Calculated properties

Calculations on Cu2SSe (space group P3m1) (+2% (0001) biaxial strain) with DFT (LDA) yield a density of states within about 0.4 eV of the Fermi level of 0.341 states/eV per atom, an energy relative to the unstrained cell of 8.186 meV/atom and a mean in-plane stress, positive in tension of 3.531 GPa.
Calculations on VNbO4 (space group Cmmm) (spins alternating (001) planes) with DFT-PBEsol (remark: doubtful) yield a density of states within about 0.4 eV of the Fermi level of 0.695 states/eV per atom.
Calculations on Li12Bi4SO11 (space group Amm2) with DFT-PBE yield a density of states within about 0.4 eV of the Fermi level of 0.208 states/eV per atom.
Calculations on HfTiV2O8 (space group Cmm2) (-1.2% uniaxial strain along [100]) with DFT-PBE yield a density of states within about 0.4 eV of the Fermi level of 0.349 states/eV per atom, a largest spin moment on one atom of 1.232 μB, an energy relative to the unstrained cell of 1.628 meV/atom and a uniaxial stress, positive in tension of -3.795 GPa.
With DFT-PBEsol, we obtain for Zr3Cu2Zn (space group Fd-3m) (at p = 9 GPa) a density of states within about 0.4 eV of the Fermi level of 0.934 states/eV per atom.
With DFT-PBE, we obtain for FeGa2Te4 (space group P-42m) (+1% (001) biaxial strain) a density of states within about 0.4 eV of the Fermi level of 0.388 states/eV per atom, a largest spin moment on one atom of 3.053 μB, an energy relative to the unstrained cell of 0.877 meV/atom and a mean in-plane stress, positive in tension of 0.485 GPa.
With DFT-PBE, we obtain for NbMn2Al (space group Fm-3m) (FM state) a density of states within about 0.4 eV of the Fermi level of 0.745 states/eV per atom, a spin polarisation near the Fermi level of -78.95 % and a largest spin moment on one atom of 1.179 μB.
Calculations on chromium dioxide (space group Pnma) (spin polarization neglected) with DFT-PBEsol yield a density of states within about 0.4 eV of the Fermi level of 0.832 states/eV per atom and an energy relative to the ferromagnetic start of 401.5 meV per Cr atom.
Calculations on ScNbP2 (space group Pmc21) with DFT-PBE yield a density of states within about 0.4 eV of the Fermi level of 0.561 states/eV per atom.
With DFT-r2SCAN, we obtain for HfZrNb2O8 (space group P-4m2) (+3% (001) biaxial strain) (remark: doubtful) a density of states within about 0.4 eV of the Fermi level of 0.493 states/eV per atom.
Calculations on Ga2AlN2P (space group P3m1) (-1.5% biaxial strain in the (0001) plane) with optB88-vdW yield a density of states within about 0.4 eV of the Fermi level of 0.079 states/eV per atom.
Calculations on Re3P (space group I-42m) with DFT-r2SCAN yield a density of states within about 0.4 eV of the Fermi level of 0.568 states/eV per atom.
Calculations on MnFe2Pt3Ni6 (space group Pmm2) with AM05 yield a density of states within about 0.4 eV of the Fermi level of 0.842 states/eV per atom, a spin polarisation near the Fermi level of -34.11 % and a largest spin moment on one atom of 3.405 μB.
With DFT-PBEsol, we obtain for CrTiWN3 (space group P3m1) (remark: doubtful) a density of states within about 0.4 eV of the Fermi level of 0.750 states/eV per atom.
Calculations on Re2MoO9 (space group P4/mmm) with DFT-PBEsol yield a density of states within about 0.4 eV of the Fermi level of 0.163 states/eV per atom.
Calculations on Mg4CdCoO6 (space group P-3m1) with DFT-PBEsol yield a density of states within about 0.4 eV of the Fermi level of 0.211 states/eV per atom, a spin polarisation near the Fermi level of -98.79 % and a largest spin moment on one atom of 2.555 μB.
With vdW-DF-C09, we obtain for Sn3CdSe4 (space group C2/m) a density of states within about 0.4 eV of the Fermi level of 0.086 states/eV per atom.
With DFT-PBEsol, we obtain for HfZrV2S8 (space group P2/m) (spin polarization neglected) (remark: doubtful) a density of states within about 0.4 eV of the Fermi level of 0.569 states/eV per atom.
With DFT (LDA), we obtain for HfTi6N7 (space group I4/mmm) a density of states within about 0.4 eV of the Fermi level of 0.397 states/eV per atom.
With DFT-PBEsol, we obtain for HfTiMo2Si8 (space group Pm) (-0.8% (100) biaxial strain) a density of states within about 0.4 eV of the Fermi level of 0.411 states/eV per atom, an energy relative to the unstrained cell of 1.375 meV/atom and a mean in-plane stress, positive in tension of -1.968 GPa.
With PBE+D3(BJ), we obtain for NbW3Se5Te3 (space group Cm) (+3% (100) biaxial strain) (remark: doubtful) a density of states within about 0.4 eV of the Fermi level of 0.279 states/eV per atom.
Calculations on Co2RuO4 (space group Imma) (-2% uniaxial deformation along [010]) with DFT-PBE yield a density of states within about 0.4 eV of the Fermi level of 0.558 states/eV per atom, a spin polarisation near the Fermi level of -13.96 %, a largest spin moment on one atom of 2.148 μB, an energy relative to the unstrained cell of 2.626 meV/atom and a uniaxial stress, positive in tension of -4.089 GPa.
Calculations on SrLaCuO4 (space group Cmmm) (-0.8% (001) biaxial strain) with DFT-r2SCAN yield a density of states within about 0.4 eV of the Fermi level of 0.252 states/eV per atom, an energy relative to the unstrained cell of 1.373 meV/atom and a mean in-plane stress, positive in tension of -1.944 GPa.
Calculations on C14 ScFe2 (space group P63/mmc) (under biaxial strain of -3% in the (10-10) plane, other dimensions fixed) with DFT-PBEsol yield a density of states within about 0.4 eV of the Fermi level of 0.994 states/eV per atom, a spin polarisation near the Fermi level of -1.36 %, a largest spin moment on one atom of 1.229 μB, an energy relative to the unstrained cell of 26.79 meV/atom and a mean in-plane stress, positive in tension of -11.47 GPa.